DFT results

1. δ′-LiAl3: LDA (VWN) density of states N(E) averaged over approximately EF ± 0.2 eV 0.324 states/eV per atom, mean Fermi velocity ⟨vF⟩ 11.54 10⁵ m/s
2. trigonal Cr2MoN3 (space group P-3m1): DFT-PBE density of states N(E) averaged over approximately EF ± 0.2 eV 0.766 states/eV per atom, electron spin polarization in an energy window around EF 52.92 %, highest spin magnetic moment among all atomic sites 2.536 μ_B
3. orthorhombic HfTiN (space group Cmmm), -3% uniaxial strain parallel to [010]: DFT (LDA) density of states N(E) averaged over approximately EF ± 0.2 eV 0.464 states/eV per atom
4. orthorhombic TiMnGa2 (space group Cmmm), (001) in-plane biaxial strain of +2.25%, no out-of-plane cell relaxation: DFT (LDA) density of states N(E) averaged over approximately EF ± 0.2 eV 0.733 states/eV per atom, electron spin polarization in an energy window around EF 6.36 %, highest spin magnetic moment among all atomic sites 2.419 μ_B
5. AlVAs2I2 (space group Cm), -4.5% uniaxial strain along [010], other dimensions held: DFT (LDA) density of states N(E) averaged over approximately EF ± 0.2 eV 0.514 states/eV per atom, highest spin magnetic moment among all atomic sites 0.000 μ_B
6. orthorhombic ZrTi2VC4 (space group Pmmm), biaxially strained by -1.2% in the (001) plane: vdW-DF-cx density of states N(E) averaged over approximately EF ± 0.2 eV 0.304 states/eV per atom, energy relative to the unstrained structure 5.354 meV atom⁻¹, average in-plane normal stress (+ tensile, − compressive) -6.991 GPa
7. hexagonal In2SbBr (space group P-6m2): PBE+D3(BJ) density of states N(E) averaged over approximately EF ± 0.2 eV 0.437 states/eV per atom
8. rhombohedral Pb5C3Ge2 (space group R3m), pressure: 2.5 GPa: DFT-PBEsol density of states N(E) averaged over approximately EF ± 0.2 eV 0.290 states/eV per atom
9. cubic Sr3Hg (space group Fm-3m), in the Sr3In lattice: DFT-PBE density of states N(E) averaged over approximately EF ± 0.2 eV 0.926 states/eV per atom, mean Fermi velocity ⟨vF⟩ 2.975 10⁵ m/s
10. Ta3C2Si (space group P-3m1): DFT-PBEsol density of states N(E) averaged over approximately EF ± 0.2 eV 0.452 states/eV per atom
11. Cr2PtSe2Te4 (space group P3m1), -1.5% biaxial strain in the (0001) plane: rev-vdW-DF2 density of states N(E) averaged over approximately EF ± 0.2 eV 0.424 states/eV per atom, electron spin polarization in an energy window around EF 41.81 %, highest spin magnetic moment among all atomic sites 2.769 μ_B, energy relative to the unstrained structure 3.614 meV atom⁻¹, average in-plane normal stress (+ tensile, − compressive) -1.561 GPa
12. tetragonal VNbO4 (space group I-4m2): DFT (LDA) density of states N(E) averaged over approximately EF ± 0.2 eV 0.614 states/eV per atom, electron spin polarization in an energy window around EF 89.52 %, highest spin magnetic moment among all atomic sites 1.308 μ_B
13. AlB2 (space group P6/mmm): DFT-PBE density of states N(E) averaged over approximately EF ± 0.2 eV 0.124 states/eV per atom, orientationally averaged unscreened plasma frequency 9.052 eV, intraband plasma energy for polarisation parallel to the basal plane 8.382 eV, Drude plasma energy ħω_p along the c axis 10.26 eV, directionally averaged resistivity–mean free path product 8.973 10⁻¹⁶ Ω m², basal-plane ρλ 10.74 10⁻¹⁶ Ω m²
14. cubic BiAs (space group F-43m): r²SCAN+D3(BJ) density of states N(E) averaged over approximately EF ± 0.2 eV 0.429 states/eV per atom
15. CsCl-type CaTl: DFT-PBE density of states N(E) averaged over approximately EF ± 0.2 eV 0.490 states/eV per atom, mean Fermi velocity ⟨vF⟩ 9.065 10⁵ m/s, orientationally averaged unscreened plasma frequency 6.407 eV, directionally averaged resistivity–mean free path product 11.71 10⁻¹⁶ Ω m²
16. TiIn (space group P4/mmm), +0.75% uniaxial strain along [100]: DFT-PBE density of states N(E) averaged over approximately EF ± 0.2 eV 0.836 states/eV per atom, mean Fermi velocity ⟨vF⟩ 3.587 10⁵ m/s, energy relative to the unstrained structure 0.463 meV atom⁻¹, axial stress under uniaxial loading (tensile positive) 1.010 GPa
17. NbWS3Te (space group P3m1): DFT-PBE density of states N(E) averaged over approximately EF ± 0.2 eV 0.724 states/eV per atom
18. TiSe2, two-dimensional structure: RPBE density of states N(E) averaged over approximately EF ± 0.2 eV 0.236 states/eV per atom, average two-dimensional elastic modulus E2D 58.98 N/m
19. NbWTe4 (space group P-6m2), +2% uniaxial strain along [1-100]: rev-vdW-DF2 density of states N(E) averaged over approximately EF ± 0.2 eV 0.571 states/eV per atom, energy relative to the unstrained structure 3.052 meV atom⁻¹, axial stress under uniaxial loading (tensile positive) 1.983 GPa
20. cubic ReO3 (space group Pm-3m): DFT (LDA) density of states N(E) averaged over approximately EF ± 0.2 eV 0.206 states/eV per atom, mean Fermi velocity ⟨vF⟩ 9.124 10⁵ m/s
21. orthorhombic Hf2MoN3 (space group Immm), pressure: 12 GPa: DFT-PBE density of states N(E) averaged over approximately EF ± 0.2 eV 0.372 states/eV per atom
22. rhombohedral GeGa2Te4 (space group R-3m), pressure: 4.5 GPa: r²SCAN+D3(BJ) density of states N(E) averaged over approximately EF ± 0.2 eV 0.436 states/eV per atom
23. Ta3NbC4 (space group Cmmm): LAK density of states N(E) averaged over approximately EF ± 0.2 eV 0.300 states/eV per atom
24. trigonal TaNbN (space group P3m1): DFT (LDA) density of states N(E) averaged over approximately EF ± 0.2 eV 0.374 states/eV per atom, mean Fermi velocity ⟨vF⟩ 6.473 10⁵ m/s
25. HfZr (space group P-3m1), on the lattice of ZrTi: optB86b-vdW density of states N(E) averaged over approximately EF ± 0.2 eV 0.877 states/eV per atom, mean Fermi velocity ⟨vF⟩ 3.468 10⁵ m/s
26. delafossite PdCoO2 (space group R-3m), -1.5% uniaxial strain parallel to [1-100]: DFT-PBE (remark: doubtful) density of states N(E) averaged over approximately EF ± 0.2 eV 0.192 states/eV per atom
27. trigonal CdMnTe2 (space group P-3m1): DFT (r2SCAN) (remark: not the ground state) density of states N(E) averaged over approximately EF ± 0.2 eV 0.069 states/eV per atom, electron spin polarization in an energy window around EF 91.63 %, highest spin magnetic moment among all atomic sites 4.409 μ_B
28. orthorhombic PtGe2 (space group Pnnm), shear strain of +4.5% between the [010] and [100] directions: DFT-PBE density of states N(E) averaged over approximately EF ± 0.2 eV 0.366 states/eV per atom, energy relative to the unstrained structure 8.691 meV atom⁻¹, tangential stress 3.323 GPa
29. cubic Al2Pb (space group Fm-3m): DFT-PBE (remark: doubtful) density of states N(E) averaged over approximately EF ± 0.2 eV 0.238 states/eV per atom
30. tetragonal SrMgH4 (space group P4/mmm): DFT-PBE density of states N(E) averaged over approximately EF ± 0.2 eV 0.052 states/eV per atom
31. rhombohedral Ta3W4 (space group R3): DFT-PBE density of states N(E) averaged over approximately EF ± 0.2 eV 0.645 states/eV per atom
32. HfTiRuN3 (space group P3m1): DFT-PBEsol density of states N(E) averaged over approximately EF ± 0.2 eV 0.431 states/eV per atom